First-principles data

W₂NiB₂ in Immm by PBEsol with spin–orbit coupling => resistivity rise at 300 K 0.42 % per K, resistivity at 77 K 4.4 μΩ cm, resistivity of 8nm wire along best of three axes at 300 K 63 μΩ cm, current weighted mean free path at 300 K 8.4 nm, Drude lifetime at 300 K 22 fs, electronic thermal conductivity by Wiedemann Franz at 300 K 19 W/(m K)